GGA-PBEsol run on Ni3In2Se2 shandite, (0001) in-plane biaxial strain of +2%, no out-of-plane cell relaxation finished: D(E) averaged from about 0.2 eV below to about 0.2 eV above E_F = 0.567 states/eV per atom, E(ε) − E(0) = 7.454 meV/atom, mean in-plane stress (negative in compression) = 3.506 GPa
MACE-MPA-0 (machine-learned potential) run on rhombohedral V3RuNi3Si5 (space group R3m) finished: E_f = -0.22 eV/atom
DFT-LDA run on Hf7Ga2O6 (space group C2/m) finished: D(E) averaged from about 0.4 eV below to about 0.4 eV above E_F = 0.291 states/eV per atom
GGA-PBEsol run on TbMnSb2 (space group P4/nmm), +2.4% biaxial strain in the (001) plane finished: net magnetization = 1.44 μ_B/atom
GGA-PBEsol run on rhombohedral Hf4AuCu2Ga (space group R-3m) finished: bulk modulus B = 144 GPa
optB86b-vdW run on CuAuSn8 (space group C222) (remark: doubtful) finished: D(E) averaged from about 0.2 eV below to about 0.2 eV above E_F = 0.455 states/eV per atom
GGA-PBEsol run on trigonal ScInAlN3 (space group P3m1), -1.2% axial strain in the [0001] direction finished: mean atomic volume = 13.3 Å³/atom
r²SCAN run on TaNbMn2Ni4 (space group P4/mmm), -1% uniaxial strain along [001] finished: mean atomic volume = 12.7 Å³/atom
MACE-MPA-0 (machine-learned potential) run on tetragonal Au2ZnO4 (space group I4_1/a) finished: mean atomic volume = 12.6 Å³/atom
vdW-DF-cx run on tetragonal Ni3Pt4Cu (space group P4/mmm) finished: calculated energy gap = 0.00 eV
TPSSh run on monoclinic C5H10N2Te2 (space group C2/c), at 6 GPa finished: calculated smallest valence-to-conduction band gap at the same k-point = 1.898 eV
PET-MAD-S 1.6 (machine-learned potential) run on orthorhombic ordered PbS0.25Se0.5Te0.25 (space group Cmme) finished: mean atomic volume = 30.3 Å³/atom